Computed values

Compound; Space group; Theory; Lattice constant a [Å]; Lattice parameter b [Å]; c-axis lattice parameter [Å]
Rb4K8Tl4SeCl15; Cm; hybrid DFT (HSE06); 15.88; 18.23; 9.181